DFT results

Cs2PdBr2F2 (space group Pmm2, #25) was studied in r2SCAN+rVV10 shifted to the HSE06 gap, where its direct absorption onset at α = 1 μm⁻¹ equals 3.33 eV, its calculated offset of the absorption onset above the band gap equals 0.36 eV, its direct absorption onset at α = 10 μm⁻¹ equals 4.36 eV, its α_direct at λ = 589 nm equals 0.00 per μm and its photovoltaic efficiency limit of a 0.5 μm film from direct optical transitions equals 1.8 %.

C23H14O3 (space group P-1) was studied in r2SCAN+rVV10 shifted to the HSE06 gap, where its direct absorption onset at α = 1 μm⁻¹ equals 3.26 eV, its calculated offset of the absorption onset above the band gap equals 0.04 eV, its direct absorption onset at α = 10 μm⁻¹ equals 3.32 eV, its α_direct at λ = 589 nm equals 0.00 per μm and its photovoltaic efficiency limit of a 0.5 μm film from direct optical transitions equals 2.1 %.

CuGa2GeO6 (space group P1, #1) was studied in r2SCAN shifted to the HSE06 gap, where its direct absorption onset at α = 1 μm⁻¹ equals 3.84 eV, its calculated offset of the absorption onset above the band gap equals 0.16 eV, its direct absorption onset at α = 10 μm⁻¹ equals 3.97 eV, its α_direct at λ = 589 nm equals 0.00 per μm and its photovoltaic efficiency limit of a 0.5 μm film from direct optical transitions equals 0.2 %.

Within r2SCAN shifted to the HSE06 gap, Na2PuO3 (space group C2/c, #15) is found to have a direct absorption onset at α = 1 μm⁻¹ of 3.03 eV, a calculated offset of the absorption onset above the band gap of 0.22 eV, a direct absorption onset at α = 10 μm⁻¹ of 3.05 eV, an α_direct at λ = 589 nm of 0.00 per μm and a photovoltaic efficiency limit of a 0.5 μm film from direct optical transitions of 3.9 %.

Within r2SCAN+U shifted to the HSE06 gap, MgVAs2O7 (space group P21/c) is found to have a direct absorption onset at α = 1 μm⁻¹ of 3.67 eV, a calculated offset of the absorption onset above the band gap of 0.06 eV, a direct absorption onset at α = 10 μm⁻¹ of 4.42 eV, an α_direct at λ = 589 nm of 0.00 per μm and a photovoltaic efficiency limit of a 0.5 μm film from direct optical transitions of 0.6 %.

Ga(SO4)(OH) (space group C2/c, #15) was studied in r2SCAN shifted to the HSE06 gap, where its direct absorption onset at α = 1 μm⁻¹ equals 6.83 eV, its calculated offset of the absorption onset above the band gap equals 0.58 eV, its direct absorption onset at α = 10 μm⁻¹ equals 8.16 eV, its α_direct at λ = 589 nm equals 0.00 per μm and its photovoltaic efficiency limit of a 0.5 μm film from direct optical transitions equals 0.0 %.

C5H5AlBr3N (space group P21/c) was studied in r2SCAN+rVV10 shifted to the HSE06 gap, where its direct absorption onset at α = 1 μm⁻¹ equals 4.76 eV, its calculated offset of the absorption onset above the band gap equals 0.05 eV, its direct absorption onset at α = 10 μm⁻¹ equals 5.14 eV, its α_direct at λ = 589 nm equals 0.00 per μm and its photovoltaic efficiency limit of a 0.5 μm film from direct optical transitions equals 0.0 %.

Ba2ScGaS5 (space group Cmc2_1, #36) was studied in r2SCAN+rVV10 shifted to the HSE06 gap, where its direct absorption onset at α = 1 μm⁻¹ equals 2.99 eV, its calculated offset of the absorption onset above the band gap equals 0.15 eV, its direct absorption onset at α = 10 μm⁻¹ equals 3.83 eV, its α_direct at λ = 589 nm equals 0.00 per μm and its photovoltaic efficiency limit of a 0.5 μm film from direct optical transitions equals 4.6 %.

Within r2SCAN+rVV10 shifted to the HSE06 gap, TlCaLaCl6 (space group P-31c, #163) is found to have a direct absorption onset at α = 1 μm⁻¹ of 5.66 eV, a calculated offset of the absorption onset above the band gap of 0.36 eV, a direct absorption onset at α = 10 μm⁻¹ of 5.91 eV, an α_direct at λ = 589 nm of 0.00 per μm and a photovoltaic efficiency limit of a 0.5 μm film from direct optical transitions of 0.0 %.

Within r2SCAN+rVV10 shifted to the HSE06 gap, Ca2P2S6 (space group C2/m) is found to have a direct absorption onset at α = 1 μm⁻¹ of 3.92 eV, a calculated offset of the absorption onset above the band gap of 0.28 eV, a direct absorption onset at α = 10 μm⁻¹ of 4.70 eV, an α_direct at λ = 589 nm of 0.00 per μm and a photovoltaic efficiency limit of a 0.5 μm film from direct optical transitions of 0.3 %.

Within r2SCAN shifted to the HSE06 gap, BaLa4Ti4O15 (space group P-3c1, #165) is found to have a direct absorption onset at α = 1 μm⁻¹ of 4.26 eV, a calculated offset of the absorption onset above the band gap of 0.03 eV, a direct absorption onset at α = 10 μm⁻¹ of 4.53 eV, an α_direct at λ = 589 nm of 0.00 per μm and a photovoltaic efficiency limit of a 0.5 μm film from direct optical transitions of 0.0 %.

Cs2YP2S7 (space group C2, #5) was studied in r2SCAN+rVV10 shifted to the HSE06 gap, where its direct absorption onset at α = 1 μm⁻¹ equals 3.61 eV, its calculated offset of the absorption onset above the band gap equals 0.31 eV, its direct absorption onset at α = 10 μm⁻¹ equals 4.42 eV, its α_direct at λ = 589 nm equals 0.00 per μm and its photovoltaic efficiency limit of a 0.5 μm film from direct optical transitions equals 1.1 %.

Within r2SCAN shifted to the HSE06 gap, NaSi2O4(OH)·H2O (space group Fdd2) is found to have a direct absorption onset at α = 1 μm⁻¹ of 7.20 eV, a calculated offset of the absorption onset above the band gap of 0.22 eV, a direct absorption onset at α = 10 μm⁻¹ of 8.73 eV, an α_direct at λ = 589 nm of 0.00 per μm and a photovoltaic efficiency limit of a 0.5 μm film from direct optical transitions of 0.0 %.

C12H15NO6 (space group P2_1, #4) was studied in r2SCAN+rVV10 shifted to the HSE06 gap, where its direct absorption onset at α = 1 μm⁻¹ equals 4.26 eV, its calculated offset of the absorption onset above the band gap equals 0.05 eV, its direct absorption onset at α = 10 μm⁻¹ equals 5.21 eV, its α_direct at λ = 589 nm equals 0.00 per μm and its photovoltaic efficiency limit of a 0.5 μm film from direct optical transitions equals 0.0 %.

BaMgVF6 (space group P-31c, #163) was studied in r2SCAN+U shifted to the HSE06 gap, where its direct absorption onset at α = 1 μm⁻¹ equals 5.01 eV, its calculated offset of the absorption onset above the band gap equals 1.63 eV, its direct absorption onset at α = 10 μm⁻¹ equals 9.23 eV, its α_direct at λ = 589 nm equals 0.00 per μm and its photovoltaic efficiency limit of a 0.5 μm film from direct optical transitions equals 0.0 %.

K3Ca2SbO6 (space group C2/m, #12) was studied in r2SCAN shifted to the HSE06 gap, where its direct absorption onset at α = 1 μm⁻¹ equals 4.84 eV, its calculated offset of the absorption onset above the band gap equals 0.33 eV, its direct absorption onset at α = 10 μm⁻¹ equals 5.48 eV, its α_direct at λ = 589 nm equals 0.00 per μm and its photovoltaic efficiency limit of a 0.5 μm film from direct optical transitions equals 0.0 %.